Simulation summary

[band alignment (HSE06, as a correction to r2SCAN+rVV10)] monoclinic KSrBiB2O6(11-2) surface in P2_1/m, against: Si: electron barrier height Φ_e from Si at the most stable surface calculated with HSE06 = 3.25 eV, HSE06 valence band offset E_v(Si) − E_v(material) for the most stable surface = -0.23 eV, minimum band offset relative to silicon (HSE06) = -0.23 eV
[band alignment (HSE06, as a correction to r2SCAN+rVV10)] periclase (MgO), (100) slab, against: Si: electron barrier height Φ_e from Si at the most stable surface calculated with HSE06 = 4.94 eV, HSE06 valence band offset E_v(Si) − E_v(material) for the most stable surface = 0.61 eV, minimum band offset relative to silicon (HSE06) = 0.61 eV